[HSE06] Dy4B4O11F2 (C2/c) (remark: 4f levels left out): calculated least direct gap = 7.43 eV
[r2SCAN+rVV10] NaGa2I3 (I4/mmm): calculated least direct gap = 1.88 eV, calculated band gap with spin-orbit coupling = 1.81 eV
[r2SCAN+U] HoCrO4 (I41/a) (remark: 4f levels left out): calculated least direct gap = 0.88 eV
[HSE06] K2HfCl6 (P21/c): calculated least direct gap = 5.59 eV, calculated band gap with spin-orbit coupling = 5.53 eV, calculated least direct gap with spin-orbit coupling = 5.53 eV
[r2SCAN] K2CdZn2S4 (C2/m): calculated least direct gap = 2.46 eV
[HSE06] Pb2Cu(PO4)2 (C2/m): calculated least direct gap = 4.07 eV, calculated band gap with spin-orbit coupling = 4.01 eV
[HSE06] C15H18N2O5 (P-1): calculated least direct gap = 3.41 eV, calculated band gap with spin-orbit coupling = 3.35 eV
[HSE06] FeAs3O9 (Cc): calculated least direct gap = 4.24 eV
[HSE06] Cs2CdP2O7 (Pnma): calculated least direct gap = 5.32 eV, calculated band gap with spin-orbit coupling = 5.32 eV
[HSE06] Cs2AgHoCl6 (Fm-3m) (remark: 4f levels left out): calculated least direct gap = 5.86 eV
[GW (G₀W₀@r2SCAN)] Ag2SO3 (P21/c): calculated least direct gap = 3.91 eV, quasiparticle weight at valence top = 0.77, quasiparticle weight at conduction bottom = 0.80, calculated band gap with spin-orbit coupling = 3.86 eV, calculated least direct gap with spin-orbit coupling = 3.90 eV [lab value: optical gap 3.31 eV (powder, UV-vis diffuse reflectance)]
[r2SCAN] PbAl2Si2O8 feldspar: calculated least direct gap = 4.96 eV, calculated band gap with spin-orbit coupling = 4.40 eV